Simulation summary

1. BaSbH (No. 1): r2SCAN (remark: doubtful) CBM effective mass 0.20 m_e
2. KHBr$_2$ (No. 166): HSE06 CBM effective mass 0.44 m_e
3. TlZn$_2$I$_5$ (No. 5): r2SCAN CBM effective mass 0.77 m_e
4. NaMg2AlSeS3 (Cm), +2% biaxial strain in the (010) plane, other dimensions held: PBEsol CBM effective mass 0.25 m_e